DFT results

DFT (PBEsol) gives the (001) surface of Ir2Ni in Pnma (11.8 Å film) a density of states within about 0.2 eV of the Fermi energy of 1.597 states/eV per atom.
HSE06 hybrid DFT gives the (001) face of Nb2O2F3 in C2/c (slab thickness = 8.1 Å) a density of states within about 0.2 eV of the Fermi energy of 0.349 states/eV per atom.
MGGAC gives a (010) film of Hf3Pd2NiGaAl2 (~12 Å thick ({10-10} of the parent hexagonal lattice), outermost Pd replaced by Cu) a density of states within about 0.2 eV of the Fermi energy of 0.568 states/eV per atom.
vdW-DF2 gives the (110) face of MgAg8Sn2 in C2/m (slab thickness = 7.9 Å) a density of states within about 0.2 eV of the Fermi energy of 0.447 states/eV per atom.
optB86b-vdW predicts that the (100) face of MgLaIrGe2 in I-4m2 (slab thickness = 12.5 Å) has a density of states within about 0.2 eV of the Fermi energy of 0.538 states/eV per atom.
r²SCAN+D3(BJ)-ATM predicts that TiMoAl2 in Imm2 (remark: doubtful: the average over energy may be far from the value at the Fermi level itself, and can even change the other way) has a density of states within about 0.2 eV of the Fermi energy of 0.653 states/eV per atom.
HISS gives the (101) surface of Hf5Rh4Zn in P4/mmm (12.9 Å film) a density of states within about 0.2 eV of the Fermi energy of 0.527 states/eV per atom.
HSE06 hybrid DFT predicts that the (100) face of MoAl in P4/nmm (slab thickness = 8.0 Å) has a density of states within about 0.2 eV of the Fermi energy of 0.747 states/eV per atom.
r2SCAN meta-GGA predicts that the (100) face of V8Ir in I4/mmm (slab thickness = 17.8 Å) has a density of states within about 0.2 eV of the Fermi energy of 1.081 states/eV per atom.
r²SCAN+SOC gives Hf2InB2 in Cmmm a density of states within about 0.2 eV of the Fermi energy of 0.290 states/eV per atom.
r²SCAN+SOC predicts that the (100) face of WRu4Al3 in I4/mmm (slab thickness = 6.4 Å) has a density of states within about 0.2 eV of the Fermi energy of 0.742 states/eV per atom.
HSE12s gives the (010) face of Mg4La2IrRh in Amm2 (slab thickness = 10.4 Å) a density of states within about 0.2 eV of the Fermi energy of 0.525 states/eV per atom.
HSE06 hybrid DFT gives Sr3Cu4Al2 in C2/m a density of states within about 0.2 eV of the Fermi energy of 0.411 states/eV per atom.
vdW-DF2 predicts that the (001) face of Ta2Ru in I4/mmm (slab thickness = 14.5 Å) has a density of states within about 0.2 eV of the Fermi energy of 1.202 states/eV per atom.
r2SCAN meta-GGA gives Mn4FePtNi4 in P4/m a density of states within about 0.2 eV of the Fermi energy of 0.362 states/eV per atom, a spin polarisation in the vicinity of the Fermi level of -13.47 %, a GH of 76.33 GPa, an E_VRH of 197.8 GPa, a C11 of 277.6 GPa and a C12 of 103.5 GPa.
vdW-DF3-opt2 predicts that the (010) face of Ag3Cu4 in Cm (slab thickness = 6.9 Å) has a density of states within about 0.2 eV of the Fermi energy of 0.313 states/eV per atom.
vdW-DF-cx gives the (100) face of TaCo2Ni in I-4m2 (slab thickness = 3.6 Å) a density of states within about 0.2 eV of the Fermi energy of 1.277 states/eV per atom, a spin polarisation in the vicinity of the Fermi level of -4.85 % and a largest on-site spin moment of 0.483 μB.
DFT-LDA gives Ni5Cu in P4/mmm a density of states within about 0.2 eV of the Fermi energy of 1.547 states/eV per atom, a spin polarisation in the vicinity of the Fermi level of -72.49 % and a largest on-site spin moment of 0.627 μB.
DFT (PBEsol) gives the (0001) surface of Ti2Mo5 in R-3m (19.1 Å film) a density of states within about 0.2 eV of the Fermi energy of 0.887 states/eV per atom.
DFT (PBEsol) predicts that the (100) face of VHfTaC3 in I4mm (slab thickness = 4.7 Å) has a density of states within about 0.2 eV of the Fermi energy of 0.572 states/eV per atom.
SG4 predicts that Sc4Ru3Si in P4/mmm has a density of states within about 0.2 eV of the Fermi energy of 0.534 states/eV per atom.
TM gives TaCrB4 in P6/mmm a density of states within about 0.2 eV of the Fermi energy of 0.321 states/eV per atom, a spin polarisation in the vicinity of the Fermi level of 23.81 % and a largest on-site spin moment of 1.955 μB.
BLYP predicts that a (110) film of Zr2TaFe (thickness of about 9 Å, with substitution of the outermost Fe by Mn) has a density of states within about 0.2 eV of the Fermi energy of 0.983 states/eV per atom.
DFT (PBEsol) predicts that the (11-20) face of BaSr2Cu in R-3m (slab thickness = 4.3 Å) has a density of states within about 0.2 eV of the Fermi energy of 1.469 states/eV per atom.